| crystal | space group | system | functional | result |
|---|---|---|---|---|
| Y$_{3}$CoIn$_{3}$Sn$_{2}$ | P$\bar{6}$2m, hexagonal | 119Sn Mössbauer spectrum | r²SCAN | Sn isomer shift relative to CaSnO$_{3}$ or SnO$_{2}$ 1.80 mm/s; Sn Mössbauer ΔE$_{Q}$ 1.18 mm/s; zz component of the Sn electric-field-gradient tensor in its principal axis system -14.2 ×10²¹ V/m²; electric field gradient asymmetry η at the tin nucleus 0.00 |
| SrZr2F10 | C2/c | - | r²SCAN | hole eff. mass (9° from c) 7.3 m_0; hole effective mass along the b axis 31 m_0; effective mass of holes at 9° to the bc-plane normal 47 m_0 |
| V3PN | Cmcm | - | r²SCAN | real part of the relative permittivity at 633 nm -8.1; ε$_{2}$ at 633 nm 26 |
| Nb$_{2}$RhGa$_{3}$ | P6$_{3}$/mmc, hexagonal | - | r²SCAN | bulk modulus B$_{0}$ 184 GPa |
| YZn$_{2}$Ga$_{2}$ | I4/mmm, tetragonal | - | r²SCAN | single-crystal elastic constant C11 137 GPa; single-crystal elastic constant C12 44.9 GPa; single-crystal elastic constant C13 69.6 GPa; single-crystal elastic constant C33 136 GPa; single-crystal elastic constant C44 49.4 GPa; single-crystal elastic constant C66 53.0 GPa |
| Gd$_{2}$Pt$_{4}$ZnSi$_{3}$ | P$\bar{4}$m2, tetragonal | - | r²SCAN | gadolinium 5d density of states at the Fermi energy per eV per gadolinium atom 0.65; gadolinium 4f density of states at the Fermi energy per eV per gadolinium atom 0.038; platinum 5d density of states at the Fermi energy per eV per platinum atom 0.31; zinc 3d density of states at the Fermi energy per eV per zinc atom 0.014; silicon 3p density of states at the Fermi energy per eV per silicon atom 0.33 |
| BaAgAu4 | F-43m | - | r²SCAN | electronic DOS at the Fermi energy 0.47 per eV per atom |
| Cu19Ge16 | P1 | - | r²SCAN | cell volume per atom 14.8 Å³ per atom |
| La4Ni2Hg3 | P2/m | - | r²SCAN | Ni–Ni nearest-neighbor distance 2.46 Å; nearest-neighbour La–Ni distance 2.82 Å; nearest-neighbour Ni–Hg distance 3.01 Å; Hg–Hg nearest-neighbor distance 3.10 Å |
| Rb$_{2}$AcPuS$_{4}$ | P2/m, monoclinic | - | r²SCAN+rVV10 | net magnetic moment μ 0.62 Bohr magnetons per atom |
| CuGaF$_{5}$ | Immm, orthorhombic | - | r²SCAN | splitting between the top valence band and the next same-spin band 0.57 eV |
| Ba2HoPaO6 | Fm-3m | - | r²SCAN shifted to the HSE06 gap | E$_{onset}$ (direct absorption, α = 10/μm) 6.59 eV; direct-transition absorption coefficient α(589 nm) 0.00 per μm; theoretical maximum power conversion efficiency of a 0.5 μm thick solar cell from direct absorption 0.0 % |
| AlMoO4 | Cmmm | - | r²SCAN+U | dE_g/dP -1.5 meV/GPa; theoretical band gap volume deformation potential 0.36 eV; theoretical change in the smallest direct energy gap per unit volumetric strain 0.18 eV; d ln μ/d ln V of the magnetic moment μ 0.75; hydrostatic bulk modulus 245 GPa |
| GaPO$_{4}$ | Cc, monoclinic | - | r²SCAN | m$_{h}$* at 5° from [10$\bar{1}$] 5.6 m_0; hole effective mass along the b axis 9.9 m_0; effective mass of holes at 21° to the bc-plane normal 16 m_0 |
| SrLa$_{2}$YS$_{4}$ | P2/m, monoclinic | - | r²SCAN | plasma frequency 4.25 eV; rms electron group velocity at E$_{F}$ 6.29 ×10⁵ m/s; product of resistivity and mean free path 18.0 ×10⁻¹⁶ Ω m²; minimum plasma energy ħω_p 4.05 eV; max. plasma freq. 4.44 eV; product of bulk resistivity and mean free path (ρ$_{0λ}$) along the optimal axis 17.0 ×10⁻¹⁶ Ω m² |
| Chevrel-phase CeMo$_{6}$Se$_{8}$ | - | - | r²SCAN | J$_{s}$ 0.018 T; spin polarization P at the Fermi energy 4 % |